formula	symmetry	functional	average distance between Cr and its 14 nearest neighbours [Å]	average distance between W and its 14 nearest neighbours [Å]
intermetallic V8Cr3W	No. 12	DFT (PBEsol)	2.702	2.712